Calculated properties

| Compound | System | Method | Remark | Result |
|---|---|---|---|---|
| bare Ta(110) slab | surface Ta atom (bonded to 10 Ta, and to C of the adsorbate; 0.1 Å above the adsorbate-free surface's top heavy atom; one of 3 alike) beside reacted InMe3 (split into CH3In (on Ta) and 2 × CH3 (on Ta)), coverage 0.81 per nm² | r2SCAN ΔSCF on r2SCAN+rVV10 geometries | its lab check passed, but had no case like this; other products may be lower | BE(Ta 4f7/2) relative to the Fermi edge with single-line experimental calibration 22.01 eV; XPS chemical shift of Ta 4f7/2 from the substrate component 0.44 eV; initial-state term of ΔEB(Ta 4f7/2) relative to the substrate line 0.54 eV; Ta 4f7/2 final-state shift vs. the substrate line -0.10 eV |
| bare cubic TaN(100), distorted | surface Ta atom (bonded to 4 N, and to Cl of the adsorbate; 0.7 Å below the adsorbate-free surface's top heavy atom) beside reacted SiCl2 (split into ClSi (on N and Ta) and Cl (on Ta)), coverage 0.65 per nm² | r2SCAN ΔSCF on r2SCAN+rVV10 geometries | its lab check passed, but had no case like this; the thin slab distorts; the surface is metastable, as it has a lower form; includes a rearrangement of the slab; the slab is probably too thin, so it may be 0.4 eV off; its calibration, in a metal, may not carry over; other products may be lower | BE(Ta 4f7/2) relative to the Fermi edge with single-line experimental calibration 23.42 eV |